- Hf$_{0.5}$Zr$_{0.5}$O$_{2}$ doped with 12.5% V (cation-site basis) in the polar orthorhombic Pca2_1 phase, with 3.12% cation vacancies (cation-site basis) as charge compensation, zero pressure, single Zr$_{14}$Hf$_{13}$V$_{4}$O$_{64}$ SQS realization, uniform (no nucleation or domain walls) switching via Pbcm with through-plane O displacement past the cations: r²SCAN+rVV10 volume per cation site (at the transition state) 32.33 Å³, theoretical band gap (at the transition state) 1.9 eV
- a-In-Zn-O (cation ratio In:Zn = 1:2), O atom (bonded to 1 In and 3 Zn; 3.37 Å from the defect) at an O vacancy (charge 0; the missing O was bonded to 4 In; nearest metals In at 1.7 Å, In at 1.8 Å, In at 2.5 Å, Zn at 2.9 Å and In at 2.9 Å): HSE06 on r²SCAN geometries (remark: such values missed their lab check; a learned potential made the glass; includes a lasting rearrangement of the glass) quadrupole coupling C_Q of ¹⁷O 4.09 MHz
- a-TiO$_{2}$ (OH coverage 4.1 nm⁻²) after Ru(dmbd)(CO)$_{3}$(g) → Ru(dmbd)(CO)$_{2}$(ads) + CO(g), reaction Ru(dmbd)(CO)2* + H2 → RuH(CO)2(dmbd·H)* (and then RuC8H12O2 leaves to the gas), 1.46 nm² slab cell, gas phase at 10 Pa: transition-state theory on r²SCAN+rVV10 (remark: not checked against measurements; a lower path may exist; an upper limit; one patch of a glass that a learned potential made; the saddle may be that of another motion) log10 of the net rate per site in s⁻¹, ignoring competing reactions (150 °C) -3.5, log10 of the net rate per site in s⁻¹, ignoring competing reactions (250 °C) -1.8, log10 of the net rate per site in s⁻¹, ignoring competing reactions (350 °C) -0.6, log10 of the net rate per site in s⁻¹, ignoring competing reactions (450 °C) 0.3
- Pt$_{2}$Al$_{3}$ (P$\bar{3}$m1), Pt_Al–V_Al defect complex: r2SCAN (remark: not checked against measurements; its lowest form is 2 × Al vacancy plus Pt interstitial; a lower path may exist) migration volume (along c) 2.8 Å³, Vineyard attempt frequency (along c) 13 THz, magnitude of the saddle's imaginary frequency (along c) 4.6 THz
- amorphous HfO$_{2}$ surface bearing 6.7 OH groups per nm², trichloro(cyclopentadienyl)hafnium adsorbed on a full inhibitor layer of bis(dimethylamino)dimethylsilane (bound by SiMe2(NMe2)2 + H* → SiC4H12N* + C2H7N; 1.7 per nm²), less one molecule per cell,, 1.19 nm² slab cell, gas phase at 10 Pa: transition-state theory on ωB97M-V//r²SCAN+rVV10 (remark: not checked against measurements; one patch of a glass that a learned potential made; with estimated vibrations) log10 of the equilibrium fractional coverage by the intact molecule, ignoring reactions (250 °C) -2.7
- amorphous SiO$_{2}$ surface bearing 4.1 OH groups per nm², reaction O-H* + HfCp(OMe)3 → O-Hf(C5H5)(OMe)2* + MeOH (HfCp(OMe)3 = (cyclopentadienyl)trimethoxohafnium), A = 1.45 nm² per cell: r²SCAN+rVV10 (remark: one patch of a glass that a learned potential made; the slab has a lower form) length of the new Hf-O bond in the product 1.96 Å
- unimolecular gas-phase decomposition of ZrCl$_{4}$(OH$_{2}$) to ZrCl$_{4}$ + H$_{2}$O: B2GP-PLYP-D3(BJ)//ωB97X-D3(BJ) (remark: not checked against measurements) bond dissociation energy at 0 K 0.63 eV
- bare RuAl(110) surface, N atom (bonded to O and Co, and to 2 Ru and Al of the surface) of intact adsorbed Co(CO)3(NO), areal coverage of 1.00 per square nanometer: r²SCAN ΔSCF on r²SCAN+rVV10 geometries (remark: its lab check passed, but had no case like this; at best metastable, as a reacted form is lower) core-level N 1s binding energy (from the Fermi level, calibrated to one measured line) 399.47 eV
- the reaction CCHCH2CHC* + O* → CCHCHCHC* + OH* on Ir(111): r²SCAN+rVV10//rev-vdW-DF2 (remark: not checked against measurements) reaction energy (each species adsorbed separately) 0.42 eV
- C6H6 adsorbed on Si-terminated Mo5Si3(110): rev-vdW-DF2 (remark: this method missed its lab check on binding energies) harmonic free energy of adsorption at 10 Pa (200 °C) 0.74 eV, harmonic free energy of adsorption at 10 Pa (300 °C) 1.01 eV, harmonic free energy of adsorption at 10 Pa (400 °C) 1.28 eV
- 3C-SiC (F-43m) at a substitutional Sb doping level of 4.5×10²⁰/cm³ (0.926% of C sites), periodic neutral impurities, r2SCAN lattice of the undoped host, spin-orbit coupling neglected: TASK on r²SCAN geometries (remark: the same calculation in HSE06 missed its lab check) optical effective mass (undoped host with as many electrons in rigid bands) 0.308 m_e, unscreened plasma energy (undoped host with as many electrons in rigid bands) 1.42 eV
- Y-substituted polar orthorhombic ZrO$_{2}$ with Y on 18.8% of cation sites and 4.69% of the O sites vacant to compensate it, fully relaxed, single Zr$_{26}$Y$_{6}$O$_{61}$ SQS: PBEsol (remark: not checked against measurements; the polar phase is strongly distorted; a more distorted form of the stress-free polar phase is lower) Hill bulk modulus 190 GPa, Hill shear modulus 78 GPa